Calculated properties

## OH-terminated m-HfO2(001) (7.6 bridging OH nm⁻²), surface O atom (bonded to 2 Hf, and to Si of the adsorbate; 0.7 Å below the adsorbate-free surface's top heavy atom; one of 2 alike) beside the adsorbed product of the step O-H* + Si2Cl6 → O-Si(SiCl3)Cl2* + HCl (SiCl3 = trichlorosilyl), coverage 0.95 × 10¹⁴ cm⁻²
r2SCAN+rVV10 results
remark: the product may have lower forms
shortest bond length O-Hf: 2.13 Å
longest bond length O-Hf: 2.20 Å
bond length O-Si (to the adsorbate): 1.72 Å